Q: What does DFT-PBEsol give for AgHgSI in Pmma (remark: doubtful: it relaxed to a cell whose proportions differ from the given one's by over 8%)?
A: The CBM effective mass is 0.29 m₀.

Task: estimate the rev-vdW-DF2 result for Cd2Al2S2Se3 in P-3m1 (on the lattice of Mg2Al2S2Se3).
Answer: CBM effective mass 0.27 m₀

Q: What does mTASK give for ScAl6GaAs8 in P3m1?
A: The CBM effective mass is 1.87 m₀.

Q: What does DFT-r2SCAN give for Rb₂CaCl₂I₂ in I4/mmm?
A: The CBM effective mass is 0.35 m₀.